When the band of the O-H stretch of weakly hydrogen-bonded OH bonded to two Al (mixed with the O-H stretch of hydrogen-bonded OH bonded to two Al; one mode per cell) at the reacting site after the step O-H* + SiH2Cl2 → O-SiH2Cl* + HCl on α-Al2O3(0001) (hydroxylated, bridging OH: 15.3 nm⁻²) (lateral cell size 1.4 nm²) is calculated with r²SCAN+rVV10 (remark: such values missed their lab check in r2SCAN+rVV10; the product may have lower forms; rough for a hydrogen-bonded group), the anharmonic wavenumber (Morse estimate) is 3595 cm-1.